DFT results

With transition-state theory on ωB97M-V//r2SCAN+rVV10, we obtain for the reaction O-[C4H12NSi]* + AlMe3 → O-AlMe2* + [C4H12NSi]Me (AlMe3 = trimethylaluminium) at a full inhibitor layer of bis(dimethylamino)dimethylsilane (bound by SiMe2(NMe2)2 + H* → SiC4H12N* + C2H7N; 1.8 per nm²) on amorphous Al<sub>2</sub>O<sub>3</sub> with 7.2 OH/nm² (at a gas pressure of 10 Pa, in a 1.11 nm² simulation cell) (remark: not checked against measurements; from a constrained structure, not a true saddle; one patch of a glass that a learned potential made; the slab has a lower form; with estimated vibrations) a log10 of net reaction events per site per second at 150 °C, disregarding competing reactions of -9.4, a log10 of net reaction events per site per second at 250 °C, disregarding competing reactions of -5.2 and a log10 of net reaction events per site per second at 350 °C, disregarding competing reactions of -4.3.
Calculations on substitutional Ge_(1−x)Tl_x (Fd-3m, x = 3.12%, [Tl] = 1.4×10²¹ cm⁻³) (periodic neutral impurities, r2SCAN lattice of the undoped host, spin-orbit coupling neglected, conduction band minimum taken at the L point) with LAK on r2SCAN geometries (remark: not checked against measurements) yield a penetration of the Fermi level into the valence band of 0.447 eV and a depth of the Fermi level below the CBM of 1.000 eV.
With rev-vdW-DF2, we obtain for the band of the S-H stretch of SH bonded to Zn (mixed with the S-H stretch of SH2 bonded to Zn; the higher in wavenumber of 2 such; one mode per cell) on ZB ZnS(110) at a coverage of 1 H<sub>2</sub>S per top-layer Zn (2/3 as H<sub>2</sub>S*, 1/3 as SH* + H*) (cell covering 1.2 square nanometres) an average interatomic distance in the bonds that stretch of 1.359 Å.
Calculations on Re single atom on pristine 1T-phase HfS<sub>2</sub> monolayer, free-standing with r2SCAN+rVV10 (remark: not checked against measurements) yield a trans-sheet penetration energy barrier measured from the as-landed position of 1.90 eV.
With DFT-HSE06, we obtain for substitutional Pd adjacent to a H interstitial defect in c-Si (charge 0, spin 1/2, about C1 symmetry, nucleus: Si with 4 Si at 2.35 to 2.36 Å, 3.83 Å from the atom with the most spin) an integrated spin magnetization in the atom's Voronoi volume of 0.028 electrons, a s contribution to the site's PAW-sphere spin magnetisation of 0.002 electrons, a p-projected spin magnetization within the atom's PAW sphere of 0.011 electrons and an integrated d spin density inside the atomic PAW sphere of 0.001 electrons.
Calculations on an O atom (bonded to 2 Ga and 1 Zn; 3.39 Å from the defect) at an O vacancy holding two H (charge +2; as one H on metal and a hydroxyl; the missing O was bonded to 3 In and 1 Zn; nearest metals In at 2.0 Å, In at 2.3 Å, In at 2.4 Å, Zn at 2.4 Å and Zn at 3.0 Å) in amorphous InGaZnO4 with DFT-r2SCAN (remark: such values missed their lab check; a learned potential made the glass) yield a NQCC C_Q for ¹⁷O of 4.59 MHz and an asymmetry parameter η of the electric field gradient tensor of 0.57.
Calculations on vacancy-compensated Er-doped HfO<sub>2</sub> (monoclinic, P21/c) with 6.25% Er on cation sites and 1.56% vacancies on O sites (epitaxial constraint: polar phase (001), biaxial strain 0%, orientation of lowest energy for this phase, 1 SQS, Hf<sub>30</sub>Er<sub>2</sub>O<sub>63</sub>) with DFT-r2SCAN (remark: not checked against measurements) yield a mean static relative permittivity at constant strain of 17.3, a static permittivity normal to the film at fixed strain, with its long axis along the film's normal and its twofold axis in the film's plane of 15.0, a direction-averaged optical permittivity of 4.50, a lowest principal static dielectric constant at constant strain of 14.6, an intermediate principal value of the clamped static dielectric tensor of 18.5 and a largest principal low-frequency dielectric constant, clamped (fixed strain) of 18.8.
Calculations on the lithium–gallium neutral-atom pair in isolation (most stable electronic state found, E = 0 for the dissociated atoms) with scalar-relativistic PBE0 (remark: not checked against measurements) yield an energy relative to the separated atoms at R = 1.3 Å of 6.736 eV, an energy relative to the separated atoms at R = 1.4 Å of 4.697 eV, an energy relative to the separated atoms at R = 1.5 Å of 3.218 eV, an energy relative to the separated atoms at R = 1.6 Å of 2.145 eV, an energy relative to the separated atoms at R = 1.8 Å of 0.830 eV and an energy relative to the separated atoms at R = 2 Å of 0.001 eV.
With LC-ωPBE-D3(BJ)/SMD//B3LYP-D4 with no outer waters, we obtain for the aqueous conversion of [Ru(H2P2O7)(H2O)5]⁺ (octahedral, doublet, ligand bound by 1 phosphoryl O, protonated at phosphoryl O ×2) to [Ru(H2P2O7)(H2O)4]⁺ (octahedral, doublet, ligand bound by 2 phosphoryl O, protonated at phosphoryl O ×2) (balanced by liquid water; ligand, in any protonation state: pyrophosphate) (remark: not checked against measurements) a standard Gibbs energy change (ΔG°, 25 °C) of -15.9 kJ mol⁻¹.
Calculations on the gas-phase silylation MoH2Cp2 + SiH4 → MoH2(SiH3)Cp + CpH with ωB97X-D3(BJ) yield a ΔS‡ (298 K, 1 bar, singlet path, vs. separated reactants) of -136.0 J/(mol K) and a zero-point vibrational energy contribution to the enthalpy of activation from separated reactants along the singlet path of 1.5 kJ mol⁻¹.
Calculations on Ti_6 on the (101) face of α-cristobalite SiO<sub>2</sub>, single silanol number 4.9 OH/nm² (lowest-energy structure found, unreacted with the surface) with rev-vdW-DF2 (remark: the same calculation in r2SCAN+rVV10 missed its lab check; may include a change of the surface itself; rests on an intact structure that is metastable against reacting with the surface) yield an average adatom–adatom binding energy per atom of the cluster, isolated-adatom reference (positive = attractive) of 2.20 eV, a formation energy per metal atom (reference: bulk metal) of 1.95 eV, an energy released per atom on forming the adsorbed cluster from free gas-phase atoms (positive if exothermic) of 3.43 eV, a splitting energy into 4-atom + 2-atom adsorbed clusters of 2.39 eV and a splitting energy into 3-atom + 3-atom adsorbed clusters of 3.51 eV.
With transition-state theory on r2SCAN+rVV10, we obtain for bis(ethylbenzene)molybdenum adsorbed on a full inhibitor layer of trimethoxy(propyl)silane (bound by Si(nPr)(OMe)3 → SiC5H13O2* + CH2O* + ½ H2; 2.0 per nm²) on W (110), bare (at a gas pressure of 10 Pa, in a 1.48 nm² simulation cell) (remark: not checked against measurements; the reference layer relaxed to a lower form; with estimated vibrations) a log₁₀ of the equilibrium fractional surface coverage of the undissociated molecule at 250 °C, reactions excluded of -7.0.
With DFT-HSE06, we obtain for one H substituting for O in amorphous In-Ga-Zn oxide (In:Ga:Zn = 3:2:1) (E<sub>F</sub> = E<sub>C</sub>, with ½O<sub>2</sub> and ½H<sub>2</sub> as reference states) (remark: a learned potential made the glass; not checked against measurements; some of its traps are shallow in r2SCAN, and may ionise in a larger cell) a standard deviation of the formation energy over sites, charge state -1 of 0.43 eV.
Calculations on an As dopant on a Hf site in monoclinic HfO<sub>2</sub> (spin magnetic moments of 1 and 0 μB in charge states -4 and -5, respectively) with DFT-r2SCAN (remark: it has rearranged away from the named sites; one charge is never the lowest (negative U)) yield a total mass-weighted distortion ΔQ (-4/-5) of 3.21 amu^½ Å and a maximum atomic displacement between charge states -4 and -5 of 0.18 Å.
Calculations on the manganese–antimony neutral-atom pair in isolation (most stable electronic state found, E = 0 for the dissociated atoms) with scalar-relativistic MP2 (remark: not checked against measurements) yield an energy relative to the separated atoms at R = 1.4 Å of 31.23 eV, an energy relative to the separated atoms at R = 1.5 Å of 20.84 eV, an energy relative to the separated atoms at R = 1.6 Å of 14.04 eV, an energy relative to the separated atoms at R = 1.8 Å of 5.984 eV, an energy relative to the separated atoms at R = 2 Å of 2.298 eV and an energy relative to the separated atoms at R = 2.2 Å of 0.568 eV.
Calculations on single Ca atom on freestanding pristine monolayer MoS<sub>2</sub> in the 1H phase with HSE06+rVV10 on r2SCAN+rVV10 geometries (remark: the same calculation in r2SCAN+rVV10 missed its lab check) yield an E<sub>bind</sub> at the most favourable binding site, free-atom reference, positive when bound of 1.55 eV and a saddle-point energy for permeation relative to the free atom of 4.58 eV.
With PBEsol + Boltzmann transport with a constant relaxation time, we obtain for A15 AsV<sub>3</sub> (r2SCAN-relaxed structure) (remark: the same calculation in r2SCAN missed its lab check on Hall coefficients for a constant mean free path) an ordinary R<sub>H</sub> (295 K, B → 0) of 4.24 ×10⁻¹⁰ m³/C.
With PBEsol (partly with r2SCAN force constants) + T-matrix and Boltzmann transport, we obtain for a H interstitial defect in cubic BP (q = -1, without phonon-carrier scattering) (remark: the same calculation in r2SCAN missed its lab check on dopants that give free carriers; from a small supercell, whose images affect the defect strongly) a κ<sub>ph</sub> (T = 300 K, n<sub>def</sub> = 1 × 10¹⁷ cm⁻³) of 495 W m⁻¹ K⁻¹, a lattice thermal conductivity κ<sub>L</sub> (300 K, 1e18 defects/cm³) of 488 W m⁻¹ K⁻¹, a lattice thermal conductivity κ<sub>l</sub> (300 K, 1e19 defects/cm³) of 445 W m⁻¹ K⁻¹, a lattice thermal conductivity at 300 K for a defect concentration of 1 × 10²⁰ cm⁻³ of 320 W m⁻¹ K⁻¹ and a lattice thermal conductivity at 300 K for a defect concentration of 1 × 10²¹ cm⁻³ of 172 W m⁻¹ K⁻¹.
Calculations on an ordered monolayer of the aminosilane C16H21NSi (O-H* + R-SiMe2(NMe2) → O-SiMe2R* + HNMe2, R = biphenyl-4-yl) on β-Si<sub>3</sub>N<sub>4</sub>(0001) surface bearing 6.0 OH and 6.0 NH per square nanometer (2 molecules/nm², 1 per cell) with optB88-vdW on rev-vdW-DF2 geometries (remark: not checked against measurements) yield a ΔE<sub>rxn</sub> per molecule (vs uncoated surface + gas, negative if favourable) of -1.71 eV.
Calculations on the decomposition step of surface-bound cyclic C(CH<sub>2</sub>)CHCHCHCHCH to cyclic C(CH)CHCHCHCHCH plus adsorbed H on Mo(110) with harmonic transition-state theory on r2SCAN+rVV10//rev-vdW-DF2 (remark: the same calculation in rev-vdW-DF2 missed its lab check on barriers) yield a log10 of the forward rate constant in s⁻¹ at 200 °C of 5.4, a log10 of the forward rate constant in s⁻¹ at 300 °C of 6.7, a log10 of the forward rate constant in s⁻¹ at 400 °C of 7.7 and a log10 of the reverse reaction rate per site in s⁻¹ at unit coverages and 300 °C of 4.6.
With DFT (LDA), we obtain for perovskite SrTiO<sub>3</sub>:Zr (1 Zr_Ti per 4 f.u.) (pseudomorphic (001) layer, equibiaxial strain +3%, crystal symmetry P1, pseudocubic axis convention a ≤ b) (remark: not checked against measurements; for one orientation of the dopants; the cell is polar, so this may be a frozen ferroelectric's response; omits the quantum motion that keeps real SrTiO3 non-polar; includes local shifts around the defects) an ionic polarization calculated from formal charges of 26.7 μC/cm2.
Calculations on a vacant Si site in sinoite (N<sub>2</sub>OSi<sub>2</sub>) (net magnetization 0 μB (q = 0), 1 μB (q = -1), metastable geometry for q = -1) with DFT-r2SCAN (remark: one charge is never the lowest (negative U); such values missed their lab check) yield a free-to-bound emission linewidth at 0 K (electron capture in charge state 0) of 0.68 eV and a FWHM at 0 K of the luminescence from hole capture by a centre of charge -1 of 0.64 eV.
With PBE0-D3(BJ)//ωB97X-D3(BJ), we obtain for the gas-phase dissociation MoO2(Me-amd) → MoO2 + Me-amd (Me-amd: N,N'-dimethylacetamidinato) (remark: not checked against measurements) a bond dissociation energy (BDE) at 0 K of 5.02 eV.
Calculations on Ga-vacancy-assisted migration of Ga-site Al in zinc-blende GaP [F-43m] (path: the lowest for long-range travel, charge -3) with DFT-HSE06 (remark: a rival form or path lies close; not checked against measurements) yield a migration volume (positive if pressure raises the barrier) of -0.1 Å³, a strain derivative of the migration barrier for biaxial strain in the (001) plane (tensile positive), minimum over orientations of -49 meV/%, a maximum ∂E<sub>m</sub>/∂ε<sub>biax</sub> over orientations, (001) plane, tensile strain positive of 99 meV/%, a min. dE_m/dε over orientations (uniaxial stress ∥ [110], tensile ε > 0) of -26 meV/% and an upper limit over orientations of the slope of hopping barrier versus tensile strain, uniaxial loading along [110] of 64 meV/%.
With DFT (LDA), we obtain for TiO<sub>2</sub> (rutile) ((110) film clamped to the lattice of RuO2, space group Cmm2, the ideal rutile cell's axes a ≤ b) (remark: not checked against measurements; the cell is polar, so this may be a frozen ferroelectric's response; undoped rutile TiO2 comes out much too soft) an ionic polarization calculated from formal charges of 29.3 μC/cm2.
With r2SCAN molecular dynamics, we obtain for the recoil ejection of Cl from the surface of initially bare Cu(100), then modified (added Cl: 1.0 per nm²) (kick along the outward normal to the Cl atom, which has 4 Cl-Cu bonds to the surface and is outermost, 1.01 nm² cell at 0 K, one trajectory after a recoil of 3.771 eV) (remark: the fragment may still share charge with the slab where its flight was stopped) a displacement of Cl along the outward surface normal after 13.21 fs of 0.58 Å, a displacement of Cl along the outward surface normal after 24.46 fs of 1.03 Å, a displacement of Cl along the outward surface normal after 40.16 fs of 1.56 Å, a displacement of Cl along the outward surface normal after 55.75 fs of 2.00 Å and a displacement of Cl along the outward surface normal after 77.96 fs of 2.53 Å.
Calculations on P at the (11-24)[1-100] symmetric tilt grain boundary in hcp Ru (1.55 solute atoms per nm²) with RPBE (remark: the same calculation in r2SCAN missed its lab check) yield a lowest segregation energy E<sub>seg</sub>,min with respect to the most stable solute site in bulk Ru (negative if bound) of -2.13 eV.
With r2SCAN+rVV10//rev-vdW-DF2, we obtain for the reaction AlI* → Al* + I* on Al-terminated θ-CuAl2(001) (remark: the same calculation in rev-vdW-DF2 missed its lab check) an energy barrier for the surface reaction from the adsorbed initial state of 0.15 eV and a saddle-point energy with respect to the gaseous reactant of -2.07 eV.
Calculations on adsorbed AlF<sub>3</sub> on Ir(111) with detailed balance with unit sticking on optB88-vdW//rev-vdW-DF2 (remark: the same calculation in rev-vdW-DF2 missed its lab check on binding energies) yield a log10 of the desorption rate constant in s⁻¹ at 200 °C of 3.6, a log10 of the desorption rate constant in s⁻¹ at 300 °C of 5.8 and a log10 of the desorption rate constant in s⁻¹ at 400 °C of 7.3.
With ωB97M-V//ωB97X-D3(BJ), we obtain for gaseous Mo(OHCH2O)(OH)I2 a ground-state multiplicity of 3.
With r2SCAN+rVV10 + harmonic transition-state theory on rescaled rev-vdW-DF2 geometries and vibrations, we obtain for inward diffusion of H at the Ni-terminated δ-Ni2Si(100) surface (axes b < a < c, 1.9 H atoms/nm², from its most stable site up to 2.15 Å deep to that 2.15 to 4.3 Å deep, no tunneling) (remark: not checked against measurements) a lg(k/s⁻¹) at 200 °C of 6.4, a lg(k/s⁻¹) at 300 °C of 7.6 and a lg(k/s⁻¹) at 400 °C of 8.4.
Calculations on gaseous RhF2(OH)⁺ (doublet, cation of: difluoro(hydroxo)rhodium) with ωB97X-D3(BJ) (remark: a ground state's spin is unsure) yield a zero-point energy E<sub>ZP</sub> of 0.508 eV, a harmonic frequency of the softest vibrational mode of 166 cm-1 and a maximum harmonic vibrational wavenumber of 3615 cm-1.